First-principles data

Task: estimate the r2SCAN+rVV10 result for TiBaS₄ [C2/c, No. 15].
Answer: valence-band separation Ev1 − Ev2 0.00 eV

Q: What does r2SCAN meta-GGA give for NpSc₂YO₈ [Cmmm, No. 65]?
A: The valence-band separation Ev1 − Ev2 is 0.01 eV.

Task: estimate the r2SCAN meta-GGA result for Lu2S3 [R-3c].
Answer: valence-band separation Ev1 − Ev2 0.00 eV

Task: estimate the r2SCAN+rVV10 result for Se [P3221].
Answer: valence-band separation Ev1 − Ev2 0.19 eV

Task: estimate the r2SCAN+rVV10 result for SrRbI₂Cl [P4/mmm, No. 123].
Answer: valence-band separation Ev1 − Ev2 0.22 eV

Q: What does r2SCAN meta-GGA give for alpha-SrGeP₂O₈?
A: The valence-band separation Ev1 − Ev2 is 0.00 eV.

Q: What does r2SCAN+rVV10 give for C₁₇H₁₃N [C2/c, No. 15]?
A: The valence-band separation Ev1 − Ev2 is 0.00 eV.

Task: estimate the r2SCAN meta-GGA result for Ca₄GeP₄ [P4₂/nmc, No. 137].
Answer: valence-band separation Ev1 − Ev2 0.00 eV

Q: What does r2SCAN meta-GGA give for Lu2Mo3O12 [P-421m]?
A: The valence-band separation Ev1 − Ev2 is 0.00 eV.

Q: What does r2SCAN+rVV10 give for BaLi₂GeTe₄ [I4̄2m, No. 121]?
A: The valence-band separation Ev1 − Ev2 is 0.47 eV.

Task: estimate the r2SCAN meta-GGA result for SrCaS₂O₈ [P3̄m1, No. 164].
Answer: valence-band separation Ev1 − Ev2 0.03 eV

Q: What does r2SCAN+rVV10 give for ordered Hf₀.₂₅Zr₀.₇₅S₂ [R3̄m, No. 166]?
A: The valence-band separation Ev1 − Ev2 is 0.02 eV.

Q: What does r2SCAN+rVV10 give for C5H11NO5S [P-1]?
A: The valence-band separation Ev1 − Ev2 is 0.01 eV.

Q: What does r2SCAN+rVV10 give for C3H5F6FeN4O3P [P-1]?
A: The valence-band separation Ev1 − Ev2 is 0.00 eV.

Task: estimate the r2SCAN+rVV10 result for K4HCl2F [P2/m].
Answer: valence-band separation Ev1 − Ev2 1.68 eV

Q: What does r2SCAN+rVV10 give for C₇H₅O₂I [P2₁, No. 4]?
A: The valence-band separation Ev1 − Ev2 is 0.00 eV.

Q: What does r2SCAN+rVV10 give for ordered Rb₁.₅Li₁.₅Sb [R3̄m, No. 166]?
A: The valence-band separation Ev1 − Ev2 is 0.00 eV.

Q: What does r2SCAN meta-GGA give for IrCs₃H₆ [Fm3̄m, No. 225]?
A: The valence-band separation Ev1 − Ev2 is 0.00 eV.

Task: estimate the r2SCAN meta-GGA result for CaTeO4 [P21/c].
Answer: valence-band separation Ev1 − Ev2 0.24 eV

Q: What does r2SCAN+rVV10 give for ethylene glycol (C₂H₆O₂)?
A: The valence-band separation Ev1 − Ev2 is 0.00 eV.

Task: estimate the r2SCAN meta-GGA result for Al₄As₂O₉ [Pbam, No. 55].
Answer: valence-band separation Ev1 − Ev2 0.00 eV

Task: estimate the r2SCAN+rVV10 result for NaKRb₂I₄ [P2/m, No. 10].
Answer: valence-band separation Ev1 − Ev2 0.00 eV

Q: What does r2SCAN meta-GGA give for WHgO₃F₂ [P2₁/m, No. 11]?
A: The valence-band separation Ev1 − Ev2 is 0.00 eV.

Task: estimate the r2SCAN meta-GGA result for Ta₂PbTl₂O₇ [I4/mmm, No. 139].
Answer: valence-band separation Ev1 − Ev2 0.04 eV